Calculated properties

According to transition-state theory on optB88-vdW//r²SCAN+rVV10, tetrakis(dimethylamido)hafnium adsorbed on a full inhibitor layer of FC6H4NH2 (bound by FC6H4NH2 + OH* → C6H5NF* + H2O; 3.3 per nm²), less one molecule per cell, on a-HfO2 with an OH site density of 6.7 sites/nm² (lateral cell area: 1.19 nm²) (remark: not checked against measurements; one patch of a glass that a learned potential made; with estimated vibrations) has an activation energy of non-dissociative desorption at 250 °C (Arrhenius) of 1.30 eV, a log10 of the molecular desorption rate constant in s⁻¹ at 150 °C of 3.5, a log10 of the molecular desorption rate constant in s⁻¹ at 250 °C of 6.5 and a log10 of the molecular desorption rate constant in s⁻¹ at 350 °C of 8.5.
According to transition-state theory on r²SCAN+rVV10, MoCl5 adsorbed on a full inhibitor layer of (dimethylamino)trimethylsilane (bound by SiMe3(NMe2) → SiC5H14N* + ½ H2; 2.0 per nm²), less one molecule per cell, on clean Cu(100) (lateral cell area: 1.01 nm²) (remark: not checked against measurements; with estimated vibrations) has an activation energy of non-dissociative desorption at 400 °C (Arrhenius) of 4.65 eV, a base-10 logarithm of the Arrhenius A factor for non-dissociative desorption in s⁻¹ at 400 °C of 17.6, a log10 of the molecular desorption rate constant in s⁻¹ at 250 °C of -27.2, a log10 of the molecular desorption rate constant in s⁻¹ at 400 °C of -17.2 and a log10 of the molecular desorption rate constant in s⁻¹ at 550 °C of -10.9.
According to transition-state theory on optB88-vdW//r²SCAN+rVV10, tricarbonyl(trimethylenemethane)ruthenium adsorbed on (101) face of α-cristobalite (SiO2) bearing 4.9 single silanol groups per square nanometer (lateral cell area: 1.63 nm²) (remark: not checked against measurements) has an activation energy of non-dissociative desorption at 250 °C (Arrhenius) of 0.59 eV, a log10 of the molecular desorption rate constant in s⁻¹ at 150 °C of 9.7, a log10 of the molecular desorption rate constant in s⁻¹ at 250 °C of 11.0, a log10 of the molecular desorption rate constant in s⁻¹ at 350 °C of 11.9 and a log10 of the molecular desorption rate constant in s⁻¹ at 450 °C of 12.5.
At the transition-state theory on r²SCAN+rVV10 level, MoO2Cl2 adsorbed on a full inhibitor layer of acetic acid (bound by AcOH → C2H3O2* + ½ H2; 7.2 per nm²), less one molecule per cell, on clean Pt(111) (lateral cell area: 1.67 nm²) (remark: not checked against measurements; with estimated vibrations) shows an activation energy of non-dissociative desorption at 400 °C (Arrhenius) of 0.60 eV, a base-10 logarithm of the Arrhenius A factor for non-dissociative desorption in s⁻¹ at 400 °C of 16.4, a log10 of the molecular desorption rate constant in s⁻¹ at 250 °C of 10.6, a log10 of the molecular desorption rate constant in s⁻¹ at 400 °C of 11.9 and a log10 of the molecular desorption rate constant in s⁻¹ at 550 °C of 12.7.
At the transition-state theory on rev-vdW-DF2//r²SCAN+rVV10 level, MoCl5 adsorbed on a full inhibitor layer of aniline (bound by aniline → C6H6N* + ½ H2; 2.7 per nm²), less one molecule per cell, on clean W(110) (lateral cell area: 1.48 nm²) (remark: not checked against measurements; with estimated vibrations) shows an activation energy of non-dissociative desorption at 400 °C (Arrhenius) of 4.57 eV, a log10 of the molecular desorption rate constant in s⁻¹ at 250 °C of -25.4, a log10 of the molecular desorption rate constant in s⁻¹ at 400 °C of -15.6 and a log10 of the molecular desorption rate constant in s⁻¹ at 550 °C of -9.3.
According to transition-state theory on HSE06-D3(BJ)//r²SCAN+rVV10, MoO2Cl2 adsorbed on a full inhibitor layer of pinacolborane (bound by HBpin + H* → BC6H12O2* + H2; 2.7 per nm²), less one molecule per cell, on amorphous Al2O3 with 7.2 OH per nm² (1.11 nm² cell) (remark: not checked against measurements; one patch of a glass that a learned potential made; the slab has a lower form; with estimated vibrations) has an activation energy of non-dissociative desorption at 400 °C (Arrhenius) of 1.62 eV, a log10 of the molecular desorption rate constant in s⁻¹ at 250 °C of 2.7, a log10 of the molecular desorption rate constant in s⁻¹ at 400 °C of 6.2 and a log10 of the molecular desorption rate constant in s⁻¹ at 550 °C of 8.4.
According to transition-state theory on optB88-vdW//r²SCAN+rVV10, tetrakis(dimethylamido)hafnium adsorbed on a full inhibitor layer of diethyl disulfide (bound by Et2S2 → 2 C2H5S*; 2.5 per nm²), less one molecule per cell, on bare Ru(0001) (1.57 nm² cell) (remark: not checked against measurements; with estimated vibrations) has an activation energy of non-dissociative desorption at 250 °C (Arrhenius) of 1.24 eV, a log10 of the molecular desorption rate constant in s⁻¹ at 150 °C of 8.8 and a log10 of the molecular desorption rate constant in s⁻¹ at 250 °C of 11.6.
At the transition-state theory on rev-vdW-DF2//r²SCAN+rVV10 level, (tert-butylimido)tris(dimethylamido)tantalum adsorbed on a full inhibitor layer of aniline (bound by aniline → C6H6N* + ½ H2; 2.6 per nm²), less one molecule per cell, on bare Mo(110) (1.54 nm² cell) (remark: not checked against measurements; its electronic state is in doubt; with estimated vibrations) shows an activation energy of non-dissociative desorption at 250 °C (Arrhenius) of 0.83 eV, a log10 of the molecular desorption rate constant in s⁻¹ at 150 °C of 9.8, a log10 of the molecular desorption rate constant in s⁻¹ at 250 °C of 11.8 and a log10 of the molecular desorption rate constant in s⁻¹ at 350 °C of 13.0.
According to transition-state theory on optB88-vdW//r²SCAN+rVV10, RuO4 adsorbed on GaN(0001) with 0.75 ML OH + 0.25 ML H2O on the surface Ga atoms (lateral cell area: 1.05 nm²) (remark: not checked against measurements; the polar slab has an unscreened field; the slab has a lower form) has an activation energy of non-dissociative desorption at 250 °C (Arrhenius) of 0.33 eV, a log10 of the molecular desorption rate constant in s⁻¹ at 150 °C of 11.4, a log10 of the molecular desorption rate constant in s⁻¹ at 250 °C of 12.2, a log10 of the molecular desorption rate constant in s⁻¹ at 350 °C of 12.7 and a log10 of the molecular desorption rate constant in s⁻¹ at 450 °C of 13.1.
According to transition-state theory on r²SCAN+rVV10, (cyclopentadienyl)tris(dimethylamido)zirconium adsorbed on a full inhibitor layer of aniline (bound by aniline → C6H6N* + ½ H2; 4.5 per nm²), less one molecule per cell, on TiN(100) (clean surface) (lateral cell area: 1.78 nm²) (remark: not checked against measurements; with estimated vibrations) has an activation energy of non-dissociative desorption at 250 °C (Arrhenius) of 0.67 eV, a base-10 logarithm of the Arrhenius A factor for non-dissociative desorption in s⁻¹ at 250 °C of 19.0, a log10 of the molecular desorption rate constant in s⁻¹ at 150 °C of 11.0 and a log10 of the molecular desorption rate constant in s⁻¹ at 250 °C of 12.6.
According to transition-state theory on optB88-vdW//r²SCAN+rVV10, H2 adsorbed on amorphous WO3 with 4.1 OH per nm² (a model of tungsten's native oxide), carrying the product of O-H* + Mo(cht)(CO)3 → O-Mo(CO)3(cht·H)* (lateral cell area: 1.46 nm²) (remark: not checked against measurements; one patch of a glass that a learned potential made; the precursor's own reaction is doubtful) has an activation energy of non-dissociative desorption at 250 °C (Arrhenius) of 0.05 eV, a log10 of the molecular desorption rate constant in s⁻¹ at 150 °C of 11.8, a log10 of the molecular desorption rate constant in s⁻¹ at 250 °C of 11.9, a log10 of the molecular desorption rate constant in s⁻¹ at 350 °C of 12.0 and a log10 of the molecular desorption rate constant in s⁻¹ at 450 °C of 12.0.
According to transition-state theory on HSE06-D3(BJ)//r²SCAN+rVV10, tricarbonyl(trimethylenemethane)ruthenium adsorbed on a full inhibitor layer of (dimethylamino)trimethylsilane (bound by SiMe3(NMe2) + H* → SiC3H9* + C2H7N; 2.8 per nm²), less one molecule per cell, on OH-covered wurtzite CoO(0001) (5.7 bridging OH/nm²) as a model for the native oxide on Co (lateral cell area: 1.40 nm²) (remark: not checked against measurements; with estimated vibrations) has an activation energy of non-dissociative desorption at 250 °C (Arrhenius) of 0.74 eV, a log10 of the molecular desorption rate constant in s⁻¹ at 150 °C of 8.7, a log10 of the molecular desorption rate constant in s⁻¹ at 250 °C of 10.4 and a log10 of the molecular desorption rate constant in s⁻¹ at 350 °C of 11.6.
According to transition-state theory on r²SCAN+rVV10, tricarbonyl(trimethylenemethane)ruthenium adsorbed on a full inhibitor layer of 1,2-ethanedithiol (bound by ethanedithiol + NH2* → C2H5S2* + NH3; 3.4 per nm²), less one molecule per cell, on a-Si3N4 surface bearing 4.3 NH2 groups and 4.3 NH groups per nm² (lateral cell area: 1.16 nm²) (remark: not checked against measurements; one patch of a glass that a learned potential made; the reference layer relaxed to a lower form; the slab has a lower form; with estimated vibrations) has an activation energy of non-dissociative desorption at 250 °C (Arrhenius) of 0.66 eV, a base-10 logarithm of the Arrhenius A factor for non-dissociative desorption in s⁻¹ at 250 °C of 17.6, a log10 of the molecular desorption rate constant in s⁻¹ at 150 °C of 9.7, a log10 of the molecular desorption rate constant in s⁻¹ at 250 °C of 11.2 and a log10 of the molecular desorption rate constant in s⁻¹ at 350 °C of 12.2.
According to transition-state theory on optB88-vdW//r²SCAN+rVV10, bis(cyclopentadienyl)ruthenium adsorbed on clean NiSi(010) (Pnma setting, b the shortest axis) (lateral cell area: 1.13 nm²) (remark: not checked against measurements; the adsorbed molecule has a nearly broken bond; the slab has a lower form) has an activation energy of non-dissociative desorption at 250 °C (Arrhenius) of 1.97 eV, a log10 of the molecular desorption rate constant in s⁻¹ at 150 °C of -6.2, a log10 of the molecular desorption rate constant in s⁻¹ at 250 °C of -1.7, a log10 of the molecular desorption rate constant in s⁻¹ at 350 °C of 1.3 and a log10 of the molecular desorption rate constant in s⁻¹ at 450 °C of 3.5.
At the transition-state theory on rev-vdW-DF2//r²SCAN+rVV10 level, tetrakis(dimethylamido)hafnium adsorbed on a full inhibitor layer of aniline (bound by aniline → C6H6N* + ½ H2; 3.4 per nm²) on bare WC(0001), W-terminated (lateral cell area: 0.88 nm²) (remark: not checked against measurements; crowded by its periodic images; the layer has a lower form; with estimated vibrations) shows an activation energy of non-dissociative desorption at 250 °C (Arrhenius) of 0.75 eV, a log10 of the molecular desorption rate constant in s⁻¹ at 150 °C of 10.2, a log10 of the molecular desorption rate constant in s⁻¹ at 250 °C of 11.9 and a log10 of the molecular desorption rate constant in s⁻¹ at 350 °C of 13.1.
According to transition-state theory on optB88-vdW//r²SCAN+rVV10, HfCl4 adsorbed on a full inhibitor layer of aniline (bound by aniline → C6H6N* + ½ H2; 2.4 per nm²) on bare Ta(110) (1.23 nm² cell) (remark: not checked against measurements; with estimated vibrations) has an activation energy of non-dissociative desorption at 250 °C (Arrhenius) of 0.85 eV, a log10 of the molecular desorption rate constant in s⁻¹ at 150 °C of 7.8, a log10 of the molecular desorption rate constant in s⁻¹ at 250 °C of 9.7 and a log10 of the molecular desorption rate constant in s⁻¹ at 350 °C of 11.1.
According to transition-state theory on r²SCAN+rVV10, tricarbonyl(trimethylenemethane)ruthenium adsorbed on a full inhibitor layer of pyridine (bound by pyridine → C5H4N* + H*; 2.0 per nm²), less one molecule per cell, on amorphous MoO3 with 4.1 OH/nm² (model of the native oxide on Mo) (lateral cell area: 1.46 nm²) (remark: not checked against measurements; one patch of a glass that a learned potential made; with estimated vibrations) has an activation energy of non-dissociative desorption at 250 °C (Arrhenius) of 0.69 eV, a base-10 logarithm of the Arrhenius A factor for non-dissociative desorption in s⁻¹ at 250 °C of 17.6, a log10 of the molecular desorption rate constant in s⁻¹ at 150 °C of 9.4, a log10 of the molecular desorption rate constant in s⁻¹ at 250 °C of 11.0 and a log10 of the molecular desorption rate constant in s⁻¹ at 350 °C of 12.0.